Simulation summary

SevenNet-0 (machine-learned potential) gives the scandium aluminum silicide Sc3AlSi2 in Immm (+2.25% [100]/[010] shear strain) an energy relative to the unstrained cell of 1.534 meV/atom and a shear stress of 1.162 GPa. r²SCAN predicts that rock-salt magnesium telluride (+4.5% biaxial strain parallel to (111), zero out-of-plane strain) has an energy relative to the unstrained cell of 37.04 meV/atom and a mean in-plane stress, positive in tension of 4.565 GPa. r²SCAN+D3(BJ) predicts that lithium iodide (LiI) in P-3m1 (uniaxial strain ∥ [1-100]: +0.5%) has an energy relative to the unstrained cell of 0.029 meV/atom and a uniaxial stress, positive in tension of 0.060 GPa. PET-OMat-S+D3(BJ) (machine-learned potential) gives ScSbO4 in Cmmm (under uniaxial strain of +1.6% in the [010] direction, other dimensions fixed) an energy relative to the unstrained cell of 2.772 meV/atom and a uniaxial stress, positive in tension of 4.450 GPa. PBEsol gives Mg2SSe in P-4m2 (under uniaxial strain of +2.4% in the [001] direction, other dimensions fixed) an energy relative to the unstrained cell of 2.707 meV/atom and a uniaxial stress, positive in tension of 1.506 GPa. r²SCAN+D3(BJ)-ATM predicts that wurtzite cadmium monosulfide in P63mc (uniaxial strain ∥ [0001]: +1%) has an energy relative to the unstrained cell of 0.499 meV/atom and a uniaxial stress, positive in tension of 0.643 GPa. PBEsol predicts that beta-strontium carbodiimide (+3.6% [11-20]/[0001] shear strain) has an energy relative to the unstrained cell of 0.389 meV/atom and a shear stress of 0.214 GPa. MS1 gives LiBiOSe in P4/nmm (-2.25% biaxial strain parallel to (001), zero out-of-plane strain) an energy relative to the unstrained cell of 12.63 meV/atom and a mean in-plane stress, positive in tension of -4.910 GPa.